Calculated properties

crystal	system	theory	remark	result
B substituting for Si at the coincidence interface of tetragonal MoSi2(110) with Ru(0001)	one solute atom per 1.24 nm², matched at 7:19 surface cells, rotated by 4.2°, Ru strained by 1.6% and 1.3%	r2SCAN	not checked against measurements; an idealized interface, with no sites tried inside the Ru; the conductor would break within itself first	free-surface segregation energy from a substitutional site in bulk MoSi2 (negative if bound) (solute on the MoSi2 fracture surface) -0.44 eV
C substituting for Si at the coincidence interface of tetragonal MoSi2(110) with Ta-terminated WC-type TaN(0001)	one solute atom per 0.71 nm², matched at 4:9 surface cells, rotated by 0.1°, TaN strained by 2.8% and 2.5%	r2SCAN	not checked against measurements; an idealized interface, with no sites tried inside the TaN; the host has moments that may be an artifact; the conductor would break within itself first	free-surface segregation energy from a substitutional site in bulk MoSi2 (negative if bound) (solute on the TaN fracture surface) -3.59 eV